Computed values

With DFT (PBE), we obtain for Pb₂TeS [P4/mmm] a cell length a of 4.469 Å, a lattice constant c of 6.319 Å, a density of 7.552 g/cm^3, an average nearest-neighbor distance ⟨dNN⟩ of 3.160 Å, a d_min(S–first shell) of 3.160 Å and a maximum distance from S to its first-shell neighbors of 3.160 Å.
Calculations on HfSi₂N₄ [Pm] (under 10 GPa) with DFT (PBEsol) yield a cell length a of 7.798 Å, a b of 3.026 Å, a lattice constant c of 8.203 Å, a density of 6.229 g/cm^3, an average nearest-neighbor distance ⟨dNN⟩ of 1.773 Å and an avg. NN distance at the Hf site (4 neighbors) of 2.014 Å.
With PBE+D3(BJ), we obtain for Re3S4Cl [P-1] (-1.5% biaxial strain in the (001) plane) a cell length a of 6.249 Å, a b of 6.300 Å, a lattice constant c of 8.666 Å, a density of 7.575 g/cm^3, an average nearest-neighbor distance ⟨dNN⟩ of 2.376 Å and a d_min(Re–first shell) of 2.334 Å.
Calculations on CuInI₄ [P-3m1] (ε_biax = +2.4% in the (0001) plane) with PBE+D3(BJ) yield a cell length a of 4.188 Å, a lattice constant c of 25.48 Å, a density of 5.887 g/cm^3, an average nearest-neighbor distance ⟨dNN⟩ of 2.954 Å, a d_min(Cu–first shell) of 2.835 Å and a maximum distance from Cu to its first-shell neighbors of 2.837 Å.
With DFT (PBE), we obtain for Mg18FeCo4Ni3 [Cm] a cell length a of 15.10 Å, a b of 4.352 Å, a lattice constant c of 14.10 Å and a lattice angle β of the conventional cell of 95.00 degrees.
Calculations on ZnSiSb₂ [P3m1] (uniaxially strained by +2.4% along [0001]) with DFT (PBE) yield a cell length a of 4.299 Å, a lattice constant c of 7.264 Å, a density of 4.813 g/cm^3, an average nearest-neighbor distance ⟨dNN⟩ of 2.626 Å, a d_min(Si–first shell) of 2.603 Å and a maximum distance from Si to its first-shell neighbors of 2.723 Å.
Calculations on WMoO₆ [P2₁] (ε_biax = -3% in the (001) plane) with r2SCAN meta-GGA yield a cell length a of 3.820 Å, a b of 7.367 Å, a lattice constant c of 7.754 Å, a density of 5.719 g/cm^3, an average nearest-neighbor distance ⟨dNN⟩ of 1.778 Å and a d_min(W–first shell) of 1.758 Å.
Calculations on Sc₃Nb₃Bi₂ [Amm2] (under 2 GPa) with DFT (PBE) yield a cell length a of 5.014 Å, a b of 6.133 Å, a lattice constant c of 10.84 Å, a density of 8.283 g/cm^3, an average nearest-neighbor distance ⟨dNN⟩ of 2.931 Å and an average distance from the Nb site to its first coordination shell of 3.014 Å.
Calculations on FePt₃ [P4/mmm] (ε_biax = +1.5% in the (001) plane) with DFT (PBEsol) yield a cell length a of 3.931 Å, a lattice constant c of 3.759 Å, a density of 18.33 g/cm^3, an average nearest-neighbor distance ⟨dNN⟩ of 2.719 Å, a d_min(Pt–first shell) of 2.719 Å and a maximum distance from Pt to its first-shell neighbors of 2.780 Å. Experiment gives unstrained FePt3 (isoferroplatinum, Pm-3m) a density of 18.41 g/cm³ (calculated from X-ray cell).
With DFT (PBE), we obtain for Sr₂TiNbO₆ [P4/mmm] a cell length a of 4.007 Å, a lattice constant c of 8.009 Å, a density of 5.321 g/cm^3 and an average nearest-neighbor distance ⟨dNN⟩ of 2.149 Å.
Calculations on GeSi₅ [I-4m2] with DFT (PBE) yield a cell length a of 3.904 Å, a lattice constant c of 16.55 Å, a density of 2.805 g/cm^3, an average nearest-neighbor distance ⟨dNN⟩ of 2.383 Å, a d_min(Si–first shell) of 2.375 Å and a maximum distance from Si to its first-shell neighbors of 2.416 Å.
With DFT (PBE), we obtain for PbSnSSe [Pmm2] a cell length a of 4.262 Å, a b of 6.052 Å, a lattice constant c of 4.289 Å, a density of 6.558 g/cm^3 and an average nearest-neighbor distance ⟨dNN⟩ of 2.928 Å.